Relaxed structures from a DFT study of Si on Hf's site near the interface of amorphous HfO2 on amorphous InGaZn4O7

They can include metastable forms and reference structures, such as a clean host or a free molecule. Learned potentials proposed many of the starting structures, and made any amorphous part.

A periodic cell (Ga11Hf39In11O157SiZn44, charge -1, net moment 1 μB), relaxed in r2SCAN:
263
Lattice="11 0 0 0 11 0 0 0 26.5684" pbc="T T T"
O 4.547 8.688 0.11
O 3.104 6.549 0.551
O 0.164 7.256 0.754
In 1.494 2.655 0.904
O 6.915 9.023 0.884
O 9.8 9.588 1.036
Zn 0.176 10.934 1.096
Zn 7.433 7.16 1.192
O 1.968 10.124 1.159
O 6.232 5.627 1.292
Zn 2.906 8.453 1.264
O 5.274 0.045 1.529
Zn 5.952 1.887 1.477
O 1.314 4.62 1.455
In 8.037 10.596 1.647
Zn 4.441 6.024 1.907
Zn 3.393 0.14 2.09
O 10.864 1.682 2.058
Zn 10.24 7.957 2.325
O 7.79 1.52 2.373
Zn 5.608 9.178 2.429
O 2.641 1.904 2.495
O 5.336 3.364 2.54
O 8.886 4.186 2.711
Zn 6.907 4.424 2.712
Ga 9.297 2.43 2.84
O 4.267 7.879 2.755
O 8.459 7.312 2.856
Zn 1.464 5.238 3.236
O 3.452 5.507 3.59
O 7.065 9.979 3.586
Zn 0.997 1.876 3.751
In 3.727 3.282 3.776
O 0.096 6.497 3.764
O 3.967 10.589 3.947
O 10.32 9.175 4.002
In 9.012 5.738 4.187
Zn 5.767 0.244 4.359
O 1.698 3.581 4.437
Ga 3.719 7.179 4.442
Zn 8.213 8.735 4.535
O 9.947 1.885 4.55
O 7.04 4.904 4.638
O 2.216 8.358 4.57
Zn 10.151 10.952 4.755
Ga 0.446 7.932 4.865
O 5.009 2.072 5.016
O 1.275 0.322 5.086
Ga 2.745 10.058 5.154
Zn 6.348 3.37 5.5
O 8.233 7.211 5.724
O 5.053 7.42 5.656
Zn 0.957 4.66 5.947
O 9.969 4.934 5.916
Zn 6.482 6.149 6.13
O 8.862 10.373 6.1
Zn 9.511 3.042 6.154
O 2.222 6.013 6.429
O 5.979 10.85 6.357
O 0.05 7.915 6.641
Ga 1.16 1.334 6.664
O 7.723 2.4 6.749
Zn 5.334 8.997 6.743
Zn 4.631 1.297 6.753
Ga 7.65 0.486 6.933
O 0.401 2.957 6.947
O 5.312 4.498 6.899
O 3.32 9.567 6.862
O 2.821 1.149 7.436
In 9.422 6.545 7.369
Zn 10.134 9.535 7.383
Zn 3.637 5.223 7.479
O 0.112 0.225 7.713
Zn 1.853 7.493 7.692
O 7.602 5.48 7.99
O 6.312 8.304 8.325
In 6.551 3.603 8.43
O 5.196 1.975 8.509
Ga 2.629 10.413 8.452
O 7.679 0.221 8.744
Zn 0.606 3.852 8.738
O 10.687 5.564 8.767
O 9.377 8.356 8.78
O 2.564 4.076 8.928
O 3.465 6.826 8.882
O 1.472 9.009 8.884
Zn 3.283 2.294 9.221
Ga 0.2 0.874 9.448
Zn 4.586 8.31 9.4
Zn 5.714 0.476 9.586
In 6.681 6.397 9.61
O 4.163 10.202 9.59
O 1.997 0.698 9.849
O 10.604 2.542 9.789
In 7.668 9.286 9.794
O 5.313 4.825 10.079
In 10.93 8.891 10.34
Zn 8.214 1.294 10.438
O 7.318 3.051 10.429
O 10.079 10.827 10.41
In 3.258 5.434 10.469
Ga 10.229 5.87 10.495
O 5.992 7.945 10.826
O 8.376 6.076 10.903
O 4.012 2.027 11.075
O 6.844 10.923 11.083
O 0.463 7.06 11.159
Zn 5.521 3.271 11.38
O 8.879 8.816 11.514
In 3.284 10.896 11.515
Zn 8.351 4.211 11.632
Zn 10.657 2.55 11.745
O 10.347 4.479 11.722
O 1.555 9.685 11.955
O 2.197 4.529 12.08
O 3.659 6.785 12.142
O 8.998 1.522 12.337
Zn 2.62 2.601 12.345
Zn 2.014 7.842 12.254
Zn 9.357 10.567 12.254
Ga 5.118 7.862 12.501
Zn 8.275 7.333 12.568
O 4.654 9.636 12.599
O 0.931 1.686 12.877
Zn 6.312 10.716 12.921
Zn 0.5 5.35 13.08
O 5.051 3.924 13.202
O 6.482 6.981 13.402
O 3.614 0.785 13.475
O 8.095 4.04 13.552
Zn 3.372 5.013 13.635
Zn 1.029 10.695 13.67
O 6.466 1.546 13.782
Ga 8.196 2.217 13.922
Zn 6.411 5.037 13.91
O 9.475 6.582 13.93
O 1.349 6.984 13.863
O 10.157 9.852 13.875
O 7.103 9.54 14.259
O 2.801 3.064 14.359
Zn 10.72 8.007 14.363
Hf 4.687 2.136 14.616
O 10.798 4.143 14.572
Zn 3.983 10.128 14.594
O 4.418 8.106 14.789
Hf 0.933 2.493 14.882
O 2.124 9.52 14.929
O 9.341 1.472 15.191
Hf 9.194 5.122 15.345
Hf 8.689 10.282 15.316
O 0.945 0.648 15.527
O 3.045 5.587 15.477
Hf 6.394 7.79 15.487
O 7.173 5.833 15.564
Hf 2.533 7.531 15.553
O 4.661 0.633 16.024
O 4.968 3.577 16.078
O 8.352 8.295 16.072
O 8.056 3.625 16.195
O 0.556 7.859 16.252
O 7.441 0.454 16.421
O 10.147 9.901 16.62
O 1.565 3.169 16.656
Hf 1.212 10.09 16.83
O 5.365 6.644 17.017
O 5.849 9.151 16.978
Hf 3.26 4.29 17.076
O 9.744 5.941 17.133
Hf 8.666 1.94 17.319
Hf 6.498 4.765 17.326
O 2.866 8.638 17.293
Hf 9.846 7.978 17.402
Hf 5.813 0.118 17.6
O 10.157 3.291 17.986
O 1.871 0.46 18.059
O 2.822 5.995 18.216
Hf 4.576 8.046 18.228
O 10.174 0.848 18.263
Hf 0.914 2.143 18.436
O 7.504 3.192 18.523
O 4.877 4.338 18.464
O 7.546 5.868 18.657
O 0.204 9.101 18.739
O 2.598 3.22 18.797
O 7.611 0.586 18.858
O 8.574 8.787 18.859
O 4.78 9.968 18.976
Hf 9.169 4.705 19.101
O 5.188 1.545 19.196
Hf 9.362 10.608 19.639
Si 2.47 6.154 19.787
O 5.792 7.564 19.855
Hf 4.181 3.214 19.996
O 0.946 6.69 20.008
O 3.211 7.617 20.215
Hf 7.756 7.714 20.338
Hf 7.215 2.084 20.448
O 10.899 4.378 20.38
Hf 1.143 8.805 20.435
O 0.759 1.905 20.485
O 9.246 6.434 20.492
Hf 4.473 0.032 20.603
O 8.547 3.691 20.724
O 3.099 4.971 20.735
O 2.521 10.257 20.704
O 9.04 1.199 20.861
O 5.858 3.527 21.078
O 10.93 10.363 21.065
O 3.444 1.67 21.255
O 8.395 9.506 21.335
O 6.307 0.495 21.389
Hf 10.191 2.741 21.538
Hf 10.757 5.836 21.733
Hf 4.804 7.561 21.71
Hf 1.695 0.735 21.914
O 4.861 9.59 21.976
O 0.015 8.039 22.108
O 6.777 7.869 22.259
O 5.032 5.7 22.407
O 1.605 6.127 22.472
O 7.547 2.486 22.732
Hf 6.744 10.081 22.786
O 10.951 1.265 22.939
O 1.822 3.367 22.961
Hf 6.489 4.19 22.96
O 10.308 4.235 22.955
Hf 3.11 4.827 23.004
Hf 10.072 9.956 23.001
O 1.484 9.862 23.141
O 7.933 5.617 23.224
O 3.592 7.721 23.35
O 8.433 0.007 23.551
Hf 1.538 7.814 23.621
O 4.655 3.503 23.68
O 2.425 1.063 23.882
O 8.973 8.446 23.973
O 5.855 0.573 24.244
Hf 7.382 7.195 24.287
Hf 0.698 2.572 24.508
O 6.163 8.922 24.533
Hf 7.809 1.642 24.658
Zn 9.277 4.302 24.68
O 2.686 5.78 24.775
O 0.16 6.909 24.807
Hf 4.13 1.985 24.916
O 9.648 2.274 24.928
O 7.357 3.734 24.972
O 10.854 9.828 24.959
O 5.745 6.169 25.128
Hf 1.926 10.542 25.215
Hf 4.096 7.3 25.356
O 2.268 8.53 25.4
O 0.146 4.256 25.603
O 2.533 2.994 25.686
O 3.8 0.128 25.821
Hf 10.007 8.224 25.872
O 8.411 6.969 26.043
O 0.848 1.066 26.104
Hf 5.699 10.283 26.06
O 7.438 0.455 26.326
O 5.339 2.646 26.345
Zn 6.085 4.486 26.253
Hf 1.238 5.803 26.355

A periodic cell (Ga11Hf39In11O157SiZn44), relaxed in r2SCAN:
263
Lattice="11 0 0 0 11 0 0 0 26.5684" pbc="T T T"
O 4.524 8.712 0.18
O 3.075 6.597 0.616
O 0.138 7.255 0.756
In 1.445 2.647 0.878
O 6.91 9.035 0.887
O 9.783 9.588 1.026
Zn 0.179 10.916 1.066
Zn 7.418 7.162 1.18
O 6.22 5.622 1.303
Zn 2.885 8.464 1.334
O 1.941 10.105 1.292
O 5.255 0.062 1.541
Zn 5.943 1.899 1.467
O 1.337 4.606 1.486
In 8.034 10.607 1.642
Zn 4.444 6.053 1.931
Zn 3.376 0.158 2.103
O 10.849 1.67 2.061
Zn 10.232 7.982 2.315
O 7.784 1.524 2.387
Zn 5.602 9.188 2.416
O 2.625 1.928 2.484
O 5.368 3.352 2.587
O 8.896 4.19 2.722
Zn 6.921 4.441 2.712
Ga 9.295 2.431 2.836
O 4.292 7.883 2.815
O 8.456 7.317 2.856
Zn 1.478 5.244 3.253
O 3.46 5.511 3.624
O 7.066 9.989 3.589
Zn 0.999 1.885 3.735
In 3.72 3.282 3.757
O 0.107 6.502 3.779
O 10.315 9.184 4.007
O 3.967 10.619 3.965
In 9.025 5.75 4.184
Zn 5.769 0.251 4.355
O 1.709 3.576 4.464
Ga 3.727 7.183 4.481
Zn 8.209 8.732 4.511
O 9.95 1.897 4.555
O 7.057 4.919 4.649
O 2.221 8.365 4.606
Zn 10.154 10.965 4.747
Ga 0.445 7.946 4.867
O 5.003 2.081 5.024
O 1.276 0.336 5.091
Ga 2.746 10.074 5.158
Zn 6.333 3.386 5.47
O 8.239 7.23 5.727
O 5.039 7.417 5.724
O 9.971 4.95 5.924
Zn 0.961 4.673 5.953
Zn 9.511 3.06 6.144
Zn 6.496 6.163 6.132
O 8.873 10.411 6.107
O 2.22 6.03 6.446
O 5.991 10.863 6.362
O 0.048 7.934 6.645
Ga 1.163 1.355 6.658
O 7.722 2.428 6.746
Zn 4.633 1.299 6.75
Zn 5.342 9.017 6.77
Ga 7.655 0.513 6.933
O 5.316 4.512 6.888
O 3.338 9.607 6.866
O 0.396 2.971 6.955
O 2.824 1.183 7.436
In 9.424 6.565 7.37
Zn 10.133 9.559 7.378
Zn 3.657 5.259 7.472
O 0.129 0.241 7.715
Zn 1.862 7.518 7.692
O 7.591 5.518 8.001
In 6.55 3.638 8.416
O 6.32 8.337 8.363
O 5.215 1.998 8.494
Ga 2.638 10.441 8.451
O 7.695 0.249 8.741
Zn 0.618 3.874 8.736
O 10.67 5.567 8.766
O 9.377 8.378 8.777
O 2.574 4.105 8.916
O 3.487 6.859 8.888
O 1.488 9.032 8.876
Zn 3.293 2.321 9.207
Ga 0.212 0.895 9.446
Zn 4.599 8.336 9.455
Zn 5.72 0.515 9.594
In 6.693 6.435 9.635
O 4.175 10.23 9.587
O 2.008 0.722 9.846
O 10.632 2.564 9.801
In 7.683 9.317 9.808
O 5.328 4.848 10.046
In 10.942 8.914 10.325
Zn 8.236 1.318 10.413
O 7.341 3.082 10.399
O 10.088 10.839 10.392
In 3.275 5.456 10.456
Ga 10.246 5.893 10.5
O 8.395 6.099 10.903
O 6.003 7.964 10.875
O 4.038 2.048 11.042
O 0.5 7.083 11.108
O 6.859 10.946 11.07
Zn 5.544 3.293 11.351
O 8.9 8.833 11.518
In 3.294 10.919 11.505
Zn 8.373 4.237 11.62
O 10.375 4.509 11.735
Zn 10.702 2.583 11.756
O 1.56 9.717 11.931
O 2.227 4.536 12.056
O 3.684 6.805 12.131
Zn 2.038 7.876 12.205
O 9.03 1.543 12.281
Zn 9.398 10.587 12.252
Zn 2.66 2.614 12.357
Zn 8.265 7.365 12.586
Ga 5.13 7.889 12.59
O 4.664 9.68 12.602
O 0.947 1.745 12.933
Zn 6.354 10.707 12.909
Zn 0.535 5.358 13.094
O 5.088 3.947 13.151
O 3.593 0.856 13.435
O 6.51 6.966 13.43
O 8.138 4.051 13.537
Zn 3.437 5.069 13.57
O 6.482 1.555 13.736
Zn 1.044 10.753 13.674
Ga 8.21 2.222 13.847
O 1.366 7.022 13.803
Zn 6.447 5.032 13.923
O 9.497 6.59 13.919
O 10.193 9.877 13.871
O 7.13 9.532 14.238
Zn 10.738 8.031 14.306
O 2.851 3.136 14.373
Hf 4.72 2.133 14.593
Zn 4.042 10.18 14.597
O 10.875 4.186 14.653
O 4.469 8.111 14.714
Hf 1.034 2.548 14.941
O 2.169 9.602 14.89
O 9.29 1.437 15.127
Hf 8.694 10.246 15.315
Hf 9.234 5.174 15.366
O 3.051 5.66 15.406
Hf 2.553 7.623 15.48
O 0.951 0.7 15.553
O 7.201 5.807 15.602
Hf 6.381 7.744 15.577
O 4.716 0.619 15.973
O 4.988 3.649 15.956
O 8.121 3.641 16.145
O 8.378 8.293 16.084
O 0.581 7.895 16.165
O 7.492 0.361 16.485
O 10.184 9.962 16.663
O 1.782 3.08 16.768
Hf 1.264 10.147 16.859
Hf 3.295 4.408 16.962
O 5.322 6.552 17.032
O 5.823 9.075 17.016
Hf 8.677 1.945 17.162
O 9.793 5.985 17.175
O 2.886 8.69 17.214
Hf 6.487 4.585 17.278
Hf 9.925 8.023 17.384
Hf 5.816 0.025 17.641
O 10.176 3.365 17.871
O 1.804 0.572 18.114
O 7.143 2.715 18.208
O 2.954 6.099 18.217
O 10.081 0.944 18.334
Hf 4.445 7.915 18.325
O 4.759 4.134 18.391
Hf 0.791 2.211 18.543
O 7.544 5.534 18.634
O 0.366 9.009 18.677
O 8.706 8.647 18.93
O 7.45 0.2 18.994
O 4.701 9.9 18.976
O 2.166 3.889 19.074
Hf 9.344 4.826 19.083
O 5.058 1.457 19.209
Si 2.287 5.505 19.61
Hf 9.343 10.546 19.651
O 5.861 7.493 19.838
Hf 4.147 3.175 20.05
O 0.988 6.424 19.984
O 3.229 7.811 20.209
Hf 7.115 1.903 20.252
O 8.477 3.478 20.296
Hf 1.248 8.629 20.392
O 0.571 1.895 20.526
O 10.777 4.29 20.546
Hf 7.771 7.724 20.458
O 9.214 6.377 20.577
Hf 4.362 10.957 20.594
O 2.429 10.253 20.683
O 3.322 5.076 20.839
O 8.896 1.045 20.877
O 10.911 10.271 21.041
O 3.282 1.656 21.142
O 5.811 3.384 21.054
O 8.38 9.479 21.379
O 6.161 0.533 21.472
Hf 9.885 2.676 21.618
Hf 4.734 7.494 21.622
Hf 1.561 0.691 21.86
Hf 10.735 5.763 21.867
O 4.802 9.52 21.972
O 0.04 7.957 22.07
O 6.735 7.889 22.297
O 5.212 5.679 22.437
O 1.576 6.056 22.529
O 7.858 2.595 22.667
Hf 6.644 10.092 22.813
Hf 6.53 4.142 22.938
O 10.867 1.238 22.955
O 1.912 3.454 23.037
Hf 10.022 9.905 22.964
O 10.308 4.126 23.068
Hf 3.204 4.909 23.07
O 1.451 9.83 23.121
O 7.974 5.585 23.253
O 3.579 7.524 23.32
Hf 1.532 7.786 23.613
O 8.388 10.966 23.565
O 4.702 3.481 23.67
O 2.382 1.069 23.814
O 8.956 8.39 23.958
O 5.841 0.592 24.253
Hf 7.325 7.173 24.264
Hf 0.695 2.623 24.455
O 6.087 8.918 24.568
Hf 7.848 1.605 24.671
Zn 9.237 4.27 24.771
O 0.163 6.893 24.813
Hf 4.088 1.99 24.904
O 7.287 3.68 24.949
O 2.702 5.767 24.876
O 10.826 9.796 24.938
O 9.638 2.255 25.019
Hf 1.881 10.557 25.128
O 5.716 6.178 25.184
O 2.308 8.564 25.345
Hf 4.079 7.329 25.406
O 2.495 2.977 25.674
O 0.128 4.24 25.668
O 3.756 0.124 25.791
Hf 9.978 8.203 25.856
O 8.375 6.958 26.032
O 0.841 1.043 26.091
Hf 5.66 10.299 26.079
Zn 6.02 4.475 26.239
O 7.409 0.481 26.344
O 5.247 2.661 26.375
Hf 1.228 5.795 26.391

A periodic cell (Ga11Hf39In11O157SiZn44), relaxed in r2SCAN:
263
Lattice="11 0 0 0 11 0 0 0 26.5684" pbc="T T T"
O 4.392 8.614 0.188
O 10.989 7.171 0.643
O 2.949 6.523 0.667
In 1.514 2.509 0.829
O 6.799 8.968 0.914
O 9.734 9.538 0.874
Zn 0.234 10.775 1.016
Zn 7.349 7.102 1.149
Zn 5.918 1.79 1.42
O 6.182 5.547 1.352
O 1.367 4.472 1.481
Zn 2.841 8.383 1.464
In 8 10.524 1.589
O 5.178 10.974 1.554
O 1.835 9.948 1.71
O 10.904 1.583 1.995
Zn 4.425 6.047 1.958
Zn 3.343 0.052 2.203
Zn 10.195 7.979 2.226
O 7.836 1.451 2.313
O 2.663 1.869 2.468
Zn 5.562 9.137 2.508
O 5.457 3.212 2.616
Ga 9.346 2.366 2.748
O 8.94 4.133 2.68
Zn 6.963 4.362 2.702
O 8.452 7.27 2.808
O 4.265 7.809 2.899
Zn 1.504 5.165 3.23
O 3.485 5.419 3.618
O 7.076 9.958 3.586
Zn 1.022 1.832 3.702
In 3.768 3.218 3.736
O 0.149 6.483 3.699
O 10.286 9.16 3.943
In 9.084 5.712 4.132
O 4.027 10.586 4.051
Zn 5.826 0.245 4.383
O 9.999 1.876 4.496
O 1.753 3.511 4.456
Zn 8.227 8.682 4.461
O 7.135 4.884 4.631
Ga 3.662 7.051 4.6
O 2.223 8.343 4.609
Zn 10.173 10.941 4.716
Ga 0.439 7.941 4.794
O 5.054 2.059 5.044
O 1.298 0.3 5.101
Ga 2.76 10.028 5.18
Zn 6.394 3.361 5.454
O 8.309 7.202 5.693
O 5.074 7.373 5.738
Zn 1.07 4.68 5.919
O 10.072 4.957 5.888
Zn 9.59 3.059 6.086
Zn 6.568 6.146 6.098
O 8.933 10.41 6.115
O 2.393 6.084 6.272
O 6.044 10.841 6.393
Ga 1.212 1.349 6.649
O 0.121 7.938 6.601
O 7.801 2.423 6.728
Zn 5.4 8.987 6.743
Zn 4.699 1.291 6.767
Ga 7.72 0.508 6.948
O 0.474 2.985 6.937
O 5.396 4.508 6.868
O 3.318 9.496 6.902
In 9.502 6.569 7.347
O 2.881 1.139 7.421
Zn 3.752 5.302 7.434
Zn 10.214 9.567 7.373
Zn 2.022 7.665 7.546
O 0.155 0.28 7.728
O 7.668 5.528 7.988
In 6.638 3.65 8.392
O 6.389 8.346 8.352
O 5.277 2.025 8.488
Ga 2.683 10.457 8.477
Zn 0.657 3.888 8.718
O 7.749 0.28 8.762
O 2.628 4.142 8.85
O 10.723 5.584 8.773
O 3.537 6.902 8.811
O 9.434 8.396 8.77
O 1.512 9.066 8.878
Zn 3.345 2.357 9.187
Zn 4.663 8.364 9.43
Ga 0.263 0.925 9.459
Zn 5.769 0.563 9.628
In 6.762 6.468 9.612
O 4.228 10.254 9.599
O 2.063 0.763 9.85
O 10.717 2.601 9.838
In 7.74 9.356 9.808
O 5.371 4.902 10.02
In 10.978 8.932 10.32
O 7.411 3.116 10.39
In 3.301 5.508 10.381
O 10.146 10.873 10.417
Zn 8.304 1.345 10.458
Ga 10.313 5.925 10.509
O 8.453 6.13 10.892
O 6.066 8.017 10.858
O 4.107 2.081 11.002
O 0.568 7.119 11.131
O 6.917 10.986 11.094
Zn 5.605 3.33 11.301
O 8.957 8.877 11.521
In 3.352 10.981 11.515
Zn 8.433 4.271 11.63
Zn 10.804 2.637 11.796
O 10.443 4.559 11.761
O 2.329 4.553 12.037
O 3.72 6.912 12.048
O 1.616 9.804 11.993
O 9.132 1.585 12.317
Zn 2.056 7.958 12.288
Zn 9.483 10.613 12.29
Zn 2.787 2.668 12.422
Zn 8.298 7.399 12.564
Ga 5.18 7.972 12.56
O 4.717 9.762 12.645
Zn 6.441 10.749 12.945
O 1.052 1.886 13.033
O 5.121 3.95 13.101
Zn 0.598 5.422 13.125
O 3.66 1.012 13.406
Zn 3.605 5.262 13.357
O 6.524 7.013 13.408
O 8.159 4.092 13.539
O 6.604 1.583 13.764
Zn 1.122 10.786 13.758
Ga 8.326 2.268 13.892
O 9.559 6.676 13.868
O 1.427 7.064 13.879
O 10.241 9.954 13.942
Zn 6.439 5.037 13.984
O 7.217 9.575 14.279
Zn 10.786 8.091 14.376
Hf 4.845 2.187 14.602
Zn 4.067 10.209 14.65
O 2.953 3.188 14.737
O 10.955 4.267 14.671
O 4.524 8.213 14.796
Hf 1.055 2.599 15.039
O 2.222 9.608 14.969
O 9.447 1.6 15.209
O 3.364 5.746 15.154
Hf 9.253 5.242 15.295
Hf 8.781 10.3 15.421
Hf 6.502 7.851 15.515
O 1.033 0.738 15.598
O 7.222 5.896 15.577
Hf 2.608 7.586 15.618
O 5.24 3.726 15.915
O 4.756 0.68 15.959
O 8.479 8.355 16.117
O 8.162 3.758 16.189
O 0.641 7.982 16.219
O 7.542 0.534 16.453
Hf 3.369 4.412 16.647
O 10.226 10.008 16.776
O 1.725 3.24 16.934
Hf 1.309 10.218 16.942
O 9.699 6.035 17.036
O 5.417 6.688 17.034
O 5.948 9.209 17.014
Hf 8.703 2.107 17.224
Hf 6.562 4.757 17.341
O 2.962 8.839 17.287
O 2.543 6.195 17.507
Hf 10.065 7.975 17.493
Hf 5.868 0.214 17.649
O 10.171 3.523 18.066
O 1.823 0.692 18.162
O 7.133 2.874 18.239
Hf 4.628 8.142 18.179
O 10.136 1.07 18.335
O 4.665 4.343 18.308
Hf 0.784 2.314 18.603
O 7.638 5.771 18.72
O 0.383 9.199 18.783
O 7.515 0.331 18.934
O 8.727 8.678 18.914
Si 1.844 6.05 19.024
O 0.245 6.438 19.027
O 4.822 10.011 18.996
O 5.124 1.551 19.175
Hf 9.493 5.06 19.238
O 2.144 4.453 19.368
Hf 9.337 10.611 19.598
O 2.564 7.299 19.936
O 5.606 7.425 19.854
Hf 4.057 3.6 20.1
Hf 7.092 2.005 20.24
O 8.478 3.563 20.323
Hf 7.639 7.757 20.327
Hf 4.343 0.131 20.544
O 0.48 2.096 20.572
Hf 1.174 8.871 20.557
O 2.411 10.423 20.61
O 8.873 1.104 20.866
O 3.211 1.903 20.911
O 8.94 6.467 20.904
O 10.578 4.587 20.956
O 5.832 3.474 21.067
O 10.846 10.398 21.066
O 8.308 9.534 21.284
O 3.777 5.161 21.396
O 6.09 0.599 21.484
Hf 9.797 2.764 21.662
Hf 4.735 7.238 21.721
Hf 1.554 0.908 21.836
O 4.702 9.425 21.777
O 10.913 7.945 22.065
O 6.687 7.988 22.198
O 1.279 5.893 22.534
Hf 10.178 5.857 22.451
O 7.839 2.565 22.719
Hf 6.482 10.044 22.734
O 5.834 5.914 22.779
O 1.678 3.087 22.927
O 1.602 9.613 22.885
Hf 9.86 9.897 22.875
Hf 6.459 4.038 22.983
O 10.857 1.072 23.061
Hf 2.781 4.666 23.111
O 3.486 7.313 23.303
O 10.248 3.872 23.352
O 8.293 5.502 23.467
O 2.67 0.838 23.58
O 4.577 3.485 23.636
Hf 1.427 7.664 23.567
O 8.234 10.899 23.56
O 8.8 8.319 23.867
Hf 7.129 7.076 24.153
O 5.697 0.58 24.256
O 5.962 8.877 24.518
Hf 0.407 2.518 24.551
Hf 7.718 1.501 24.691
O 10.93 6.719 24.66
O 10.84 9.606 24.703
Hf 4.058 1.891 24.849
Hf 1.882 10.451 24.85
O 2.477 5.679 24.906
O 7.137 3.585 24.991
Zn 9.07 4.207 24.982
O 9.481 2.071 25.227
O 5.597 6.149 25.327
O 2.202 8.49 25.29
O 2.334 2.877 25.507
Hf 3.911 7.196 25.459
Hf 9.832 8.122 25.719
O 3.622 0.042 25.818
O 10.933 4.122 25.849
O 0.849 0.837 25.987
O 8.213 6.948 25.963
Hf 5.516 10.184 26.097
O 7.236 0.403 26.349
Zn 5.874 4.415 26.294
O 5.071 2.619 26.408
Hf 1.08 5.678 26.445
